Relaxed structures from a DFT study of MoBr4 adsorbed on Si-terminated Mo3Si(110) precovered with 3.7 N(CH3)2 per nm²

They can include metastable forms and reference structures, such as a clean host or a free molecule. Learned potentials proposed many of the starting structures, and made any amorphous part.

A slab (C10H30Mo48N5Si24), relaxed in rev-vdW-DF2 with the first 32 atoms held:
117
Lattice="11.9807 0 0 -3.9936 11.2955 0 0 0 22.5" pbc="T T F"
Si 5.99 0 6
Si 9.984 1.412 6
Si 1.997 2.824 6
Si 5.99 4.236 6
Si -1.997 5.648 6
Si 1.997 7.06 6
Si 5.99 8.472 6
Si -1.997 9.884 6
Mo 0.499 0.706 6.865
Mo 3.494 0.706 6.865
Mo -0.499 3.53 6.865
Mo 8.486 3.53 6.865
Mo 4.493 6.354 6.865
Mo 7.488 6.354 6.865
Mo 0.499 9.178 6.865
Mo 3.494 9.178 6.865
Mo 7.987 0.706 7.729
Mo 5.99 2.118 7.729
Mo 3.994 3.53 7.729
Mo 1.997 4.942 7.729
Mo 0 6.354 7.729
Mo -1.997 7.766 7.729
Mo 7.987 9.178 7.729
Mo 5.99 10.589 7.729
Mo 1.498 2.118 8.594
Mo 10.483 2.118 8.594
Mo 6.489 4.942 8.594
Mo 9.485 4.942 8.594
Mo 2.496 7.766 8.594
Mo 5.491 7.766 8.594
Mo -1.498 10.589 8.594
Mo 1.498 10.589 8.594
Si 3.978 1.399 9.433
Si 7.994 2.818 9.448
Si -0.008 4.21 9.444
Si 4 5.654 9.42
Si 7.983 7.054 9.424
Si -0.001 8.481 9.448
Si 3.997 9.886 9.441
Si 0.015 0.017 9.455
Mo 6.534 0.763 10.338
Mo 5.441 3.442 10.288
Mo 2.547 3.61 10.337
Mo 1.436 6.282 10.287
Mo -1.457 6.414 10.33
Mo -2.551 9.122 10.329
Mo 6.548 9.262 10.301
Mo 9.47 0.638 10.35
Mo 7.995 4.913 11.14
Mo 5.995 6.34 11.138
Mo 3.991 7.773 11.139
Mo 1.993 9.194 11.15
Mo 2.004 0.728 11.168
Mo 0.001 2.118 11.203
Mo 9.989 3.518 11.171
Mo 0.008 10.605 11.167
Mo 4.457 2.035 12.039
Mo 3.585 5.08 12.012
Mo 8.411 7.636 11.981
Mo -0.471 7.822 12.044
Mo 4.457 10.533 12.047
Mo 7.529 2.143 12.056
Mo 0.436 4.917 12.054
Mo 7.568 10.667 12.123
Si 5.925 4.142 12.664
Si 1.947 6.998 12.665
Si 6.036 8.54 12.656
Si -2.01 9.82 12.738
Si 2.033 2.913 12.793
Si -1.991 5.664 12.831
Si 6.02 0.019 12.856
Si 9.968 1.349 12.883
N -3.148 10.217 14.142
H 0.663 9.263 14.328
H 1.307 0.971 14.372
H 7.833 4.614 14.46
H 8.445 8.147 14.499
N 9.953 1.596 14.635
N 2.2 3.069 14.554
H -1.091 3.464 14.593
N 9.607 5.737 14.562
N 1.728 11.057 14.581
H 3.713 1.611 14.671
H 0.777 4.614 14.742
C 1.142 0.084 14.984
H -0.651 6.867 15.007
C 8.45 9.112 15.033
H 4.886 11.121 15.012
C 1.035 9.912 15.133
H 6.736 1.512 15.164
C 3.341 2.49 15.23
C 8.415 5.195 15.187
C 10.688 2.649 15.299
H 4.182 3.208 15.328
C 1.645 4.194 15.278
H 2.376 5.021 15.399
H 7.44 9.281 15.441
C 9.496 0.567 15.545
C -1.463 6.33 15.523
C 6.18 0.673 15.611
H 7.768 6.003 15.585
H -1.958 11.19 15.61
H 0.295 0.277 15.658
H -0.328 2.292 15.705
H 1.705 9.311 15.78
H 0.17 10.23 15.751
H -2.81 9.041 15.868
H 10.335 0.025 16.025
H 8.674 4.533 16.034
H 10.104 3.05 16.147
H 5.33 1.085 16.187
H 3.061 2.152 16.247
H -1.009 5.558 16.176
H -1.992 7.043 16.181
H 6.837 0.154 16.332
H 1.309 3.881 16.286
H 8.895 1.015 16.355
